First-principles data

Calculations on Ni5RhIn3Ge3 in Pmm2 with r²SCAN yield a heat of formation of -0.19 eV per atom.
Calculations on lithium hafnate (Li2HfO3) in C2/c with r²SCAN yield a bulk elastic modulus of 115 GPa.
With r²SCAN, we obtain for Co3Al2Si(102) in P4/mmm a WF of 4.77 eV.
Calculations on Co2(PO4)F in Cc with r²SCAN+U yield a magnetic moment per atom of 0.00 μ_B/atom.
Calculations on Mn10Pb3Si3 in Cm with r²SCAN yield a bulk elastic modulus of 57 GPa.
With r²SCAN, we obtain for Ru2Be2Ga(210) in P4/mbm a surface energy σ of 2.25 J m⁻².
With RPA, on RPBE's structures, we obtain for the (10-11) surface of hexagonal YPdAl in P-62m a RPA adsorption energy of H of -0.70 eV.
Calculations on silver orthosilicate (Ag4SiO4) in P4_2/n with r²SCAN yield a shear elastic modulus of 12 GPa and an elastic modulus (E) of 34 GPa.
Calculations on a neutral O vacancy in Gd2Ru2O7 in Fd-3m (O-rich) with r²SCAN+U yield a defect formation energy of 3.84 eV.
With r²SCAN, we obtain for Sr24MnIr7O48 in P-1 a shear elastic modulus of 47 GPa and an elastic modulus (E) of 121 GPa.
Calculations on Bi4SeS5 in C2/m with r²SCAN+rVV10 yield a heat of formation of -0.35 eV per atom.
With r²SCAN+rVV10, we obtain for the (010) surface plane of indium(I) bromide (InBr) in Cmcm an ionization energy of 4.42 eV.
With HSE06+D3, we obtain for CuPt-type In0.5Ga0.5P a theoretical Eg^dir of 1.68 eV, a theoretical band gap with SOC of 1.64 eV, a volumetric mass density of 4.61 g/cc and an energy above the convex hull of competing phases of 40 meV/atom. Experimentally, it has a band gap of 1.85 eV (CuPt-ordered, 298 K, ordered alloy, smallest gap observed).
Calculations on defect chalcopyrite CdGa2Se4 in I-4 with r²SCAN yield a magnetic moment per atom of 0.00 μ_B/atom.
With r²SCAN+rVV10, we obtain for the (0001) surface plane of telluronevskite (Bi3TeSe2) a WF of 4.50 eV.
Calculations on Rb6Co2O7 in P21/c with r²SCAN+U yield a bulk elastic modulus of 37 GPa.
With RPBE, we obtain for LaRhIn2(112) in Cmcm a DFT (RPBE) adsorption energy for H* of -0.25 eV, a DFT (RPBE) adsorption energy for S* of -1.45 eV and a DFT-RPBE ΔΔE_ads(H − S) of 1.20 eV.
Calculations on Ag24S8BrF7(01-12) in R3 with r²SCAN (remark: perhaps lowered by a distortion) yield a surface energy σ of 0.28 J m⁻².
Calculations on strontium phosphate (Sr3(PO4)2) in C2/c with HSE06 yield a theoretical Eg^dir of 6.87 eV.
With r²SCAN, we obtain for Sr2NiSi in R3m a volume of 30.6 A^3/atom.
Calculations on Sc3HgS(111) in Pnma with r²SCAN+rVV10 yield a surface energy σ of 1.42 J m⁻².
With r²SCAN, we obtain for Nb3B2(001) in P4/mbm a surface energy σ of 3.49 J m⁻².
With r²SCAN+rVV10, we obtain for the (001) surface of Sn5Se7 in C2/m a surface energy σ of 0.25 J m⁻².
With r²SCAN, we obtain for Ge2Te3(10-11) in P-3 (remark: perhaps lowered by a distortion) a surface energy σ of 0.11 J m⁻².